Task: estimate the PBE result for NbTc2Si [#225].
Answer: volume per atom 15 Å³ per atom

Q: What does r2SCAN give for Ba5Ca3Nb9O26F [#8] (no spin)?
A: The volume per atom is 14 Å³ per atom.

Q: What does r2SCAN give for TlAg5Te4 [#119] (no spin)?
A: The volume per atom is 28 Å³ per atom.

Task: estimate the PBE result for Na2SbBr4 [#139].
Answer: volume per atom 32 Å³ per atom

Q: What does r2SCAN give for Lu4RuOs [#123]?
A: The volume per atom is 23 Å³ per atom.

Task: estimate the r²SCAN+rVV10 result for NbO2Cl (niobium dioxide chloride) [#11].
Answer: volume per atom 18 Å³ per atom

Q: What does vdW-DF3-opt2 give for Pb2TeI2 [#164]?
A: The volume per atom is 39 Å³ per atom.

Q: What does r2SCAN give for CaPtAl2 [#63]?
A: The volume per atom is 20 Å³ per atom.

Task: estimate the vdW-DF-cx result for SrPbS2 [#166].
Answer: volume per atom 27 Å³ per atom

Task: estimate the PBEsol result for Ca2AcHF6 [#44].
Answer: volume per atom 13 Å³ per atom

Q: What does r2SCAN give for CaAl2N2 [#194]?
A: The volume per atom is 13 Å³ per atom.

Q: What does r²SCAN+rVV10 give for ScGaN2 [#26]?
A: The volume per atom is 13 Å³ per atom.

Task: estimate the r2SCAN result for Tl3NbO4 [#217].
Answer: volume per atom 20 Å³ per atom

Task: estimate the r2SCAN result for InSn2Cl5 [#140].
Answer: volume per atom 28 Å³ per atom

Q: What does r²SCAN+rVV10 give for Cs2PbGeI6 [#148]?
A: The volume per atom is 44 Å³ per atom.

Task: estimate the r²SCAN+rVV10 result for BaMg2Sn2 [P4/nmm].
Answer: volume per atom 29 Å³ per atom